formula	symmetry	case	functional	remark	IP [eV]
GeSi5 (010)	No. 11	5.8 Å slab, dangling bonds saturated with H	DFT-HSE06	-	5.18
germanium monophosphide	No. 166	ultrathin sheet, thickness of 4 layers	r2SCAN+D3(BJ)	-	4.98
YInGaN3	-	(100) film, about 11 Å thick (on the ordered crystal's own axes), with Sb for the outermost N	DFT-HSE06	-	4.47
K2Na2HgAs2 (11-20)	No. 166	8.0-Å-thick slab	BLYP	-	2.24
In2ZrSe3	No. 11	ultrathin sheet, layer count 1	rVV10	-	4.28
ordered Ge0.4Si0.6 (110)	No. 15	14.0 Å slab, dangling bonds saturated with H	DFT-r2SCAN	-	4.74
SrGaSiH	P3m1	(11-20) surface, 8.3 Å film	DFT (LDA)	-	4.09
K2TiF5 (100)	No. 71	4.0-Å-thick slab	DFT-HSE06	-	3.33
SrPdTe	I41md	(110) surface, 14.1 Å film	optB88-vdW	-	3.86
CsPO2H2	Pnma	(010) surface, 9.9 Å film	DFT-HSE06	-	6.38
Sr2AuN (110)	No. 11	8.9-Å-thick slab	DFT-r2SCAN	-	2.14
TiS2I2	-	Sb_S defect (site 1 of 2) in a sheet, substituted fraction x = 1/12	DFT-r2SCAN	doubtful	5.42
InSnTe	R-3m	sheet, 2 layers	HSE06+D3(BJ)	-	5.07
InGa2AlSe6	C2/c	(001) surface, 6.5 Å film	DFT-r2SCAN	-	6.17
ytterbium dibromide (110)	No. 60	10.1-Å-thick slab	TM	4f levels left out	7.13
Sr2ScO3F (100)	No. 129	6.0-Å-thick slab	r2SCAN+D3(BJ)-ATM	-	4.10
CsLiI2	P4/nmm	(001) surface, 10.5 Å film	r2SCAN+rVV10	-	5.54
K4CdBi2 (11-20)	No. 166	15.2-Å-thick slab	N12-SX	-	2.97
ZrSn2Se6	R-3	sheet, 2 layers	HSE06+D3	-	6.72
AgInSeTe	R3m	(11-20) surface, 6.7 Å film	DFT (LDA)	-	5.26
dichlorodioxomolybdenum(VI)	No. 9	ultrathin sheet, layer count 1	r2SCAN+rVV10	-	8.43
Ga3BNAs3 (010)	No. 8	5.5-Å-thick slab	DFT-PBEsol	-	5.00
SrCuInS3 (001)	No. 11	8.1-Å-thick slab	HISS	-	5.83
Sr2In2O5 (100)	No. 12	9.6-Å-thick slab	DFT-r2SCAN	-	4.14